We ran r2SCAN+rVV10 on LaCeGeI₂ in P3m1, No. 156 and found that its shortest Ce–Ge bond length is 3.05 Å, its shortest La–Ge bond length is 3.07 Å, its shortest Ce–I bond length is 3.27 Å and its shortest La–I bond length is 3.30 Å.
When Sc<sub>2</sub>Ni<sub>2</sub>Ga in Immm, no. 71 is calculated with r2SCAN, the Ni–Ni nearest-neighbor distance is 2.36 Å, the shortest Ni–Ga bond length is 2.46 Å and the shortest Sc–Ni bond length is 2.63 Å.
We ran r2SCAN on Pd<sub>7</sub>AgAs<sub>2</sub> in I4/mmm, no. 139 and found that its shortest Pd–As bond length is 2.46 Å, its shortest Pd–Ag bond length is 2.84 Å and its Pd–Pd nearest-neighbor distance is 2.84 Å.
When NaBiCu<sub>2</sub>O<sub>4</sub> in P4/nmm, no. 129 is calculated with r2SCAN, the shortest Cu–O bond length is 1.94 Å, the shortest Bi–O bond length is 2.17 Å and the shortest Na–O bond length is 2.27 Å.